gas-phase dissociative electron attachment e⁻ + Zr(NHMe)(OMe)3 → Zr(OMe)3 + NHMe⁻ by PBE0-D3(BJ)//ωB97X-D3(BJ) (remark: not checked against measurements) -> thermochemical threshold Eth(0 K) 3.46 eV
the gas-phase ion-pair formation e⁻ + Fe(OH)(Me-amd) → Fe(OH)⁺ + Me-amd⁻ + e⁻, Me-amd: N,N'-dimethylacetamidinato by r²SCAN-D4//ωB97X-D3(BJ) (remark: not checked against measurements) -> thermochemical threshold Eth(0 K) 10.01 eV
e + Hf(CF3)Cl3 → CF3 + HfCl3+ + 2e (dissociative ionization, gas phase) by B2GP-PLYP-D3(BJ)//ωB97X-D3(BJ) (remark: not checked against measurements) -> thermochemical threshold Eth(0 K) 10.89 eV
NO⁻ formation from gaseous Co(CO)(NO)(PH3) by electron-induced ion-pair dissociation, leaving Co(CO)(PH3)⁺ by B2GP-PLYP-D3(BJ)//ωB97X-D3(BJ) (remark: not checked against measurements) -> thermochemical threshold Eth(0 K) 7.56 eV
gas-phase dissociative ionization e⁻ + B(OiPr)3 → B(OiPr)2 + OiPr⁺ (rearranged) + 2 e⁻ by ωB97M-V//ωB97X-D3(BJ) (remark: not checked against measurements) -> thermochemical threshold Eth(0 K) 11.47 eV
Br⁺ fragment ion production via e⁻ + SiHBr2I → SiHBrI + Br⁺ + 2e⁻ in the gas phase by CCSD(T)//ωB97X-D3(BJ) (remark: not checked against measurements) -> thermochemical threshold Eth(0 K) 15.46 eV
IrI(CO)2⁻ formation from gaseous IrI(CO)3 by electron-induced dipolar dissociation with loss of CO⁺ by PBE0-D3(BJ)//ωB97X-D3(BJ) (remark: not checked against measurements) -> thermochemical threshold Eth(0 K) 13.44 eV
the gas-phase dissociative ionization e⁻ + GaMe3(NHMe2) → GaMe3⁺ + HNMe2 + 2 e⁻ by PBE0-D3(BJ)//ωB97X-D3(BJ) (remark: not checked against measurements) -> thermochemical threshold Eth(0 K) 9.28 eV